Calculated properties

formula  symmetry  theory  average of the 8 shortest interatomic distances from the La site [angstrom]
LaNbO4  P2/c  DFT-PBEsol  2.483